{"compound": "orthorhombic KTe", "space_group": "Pbam", "method": "HISS+SOC", "computed smallest direct gap [eV]": 1.789}
{"compound": "CaPd2PSi", "space_group": "I4mm", "method": "r2SCAN meta-GGA", "energy of formation [eV per atom]": -0.91}
{"compound": "cubic La2Se4Sr", "space_group": "Fd-3m", "method": "r2SCAN meta-GGA", "volume [Å³ per atom]": 36.2}
{"compound": "ZrTiW2N2", "space_group": "Amm2", "method": "DFT (PBEsol)", "volume [Å³ per atom]": 12.9}
{"compound": "tetragonal Cd4SeTe4Zn", "space_group": "I-4m2", "method": "vdW-DF3-opt1", "remark": "doubtful: it includes the strain energy of another functional's geometry", "energy of formation [eV per atom]": -0.39}
{"compound": "orthorhombic ordered Mg0.25Cd0.75O", "space_group": "Pmmm", "method": "r2SCAN meta-GGA", "computed smallest direct gap [eV]": 0.596}
{"compound": "Sc2O2S", "space_group": "P63/mmc", "method": "r2SCAN meta-GGA", "lowest optical phonon at the zone centre (negative if imaginary) [cm⁻¹]": 100.3, "mean lattice thermal conductivity at 300 K [W/(m K)]": 15.19, "lattice thermal conductivity across the c axis at 300 K [W/(m K)]": 16.97, "lattice thermal conductivity along the c axis at 300 K [W/(m K)]": 11.63, "mean lattice thermal conductivity at 300 K with a single isotope of each element [W/(m K)]": 15.37}
{"compound": "K5AuO2Se", "space_group": "P4/mmm", "system": "on the lattice of K5AuO2Te", "method": "HSE03+SOC", "computed smallest direct gap [eV]": 2.405}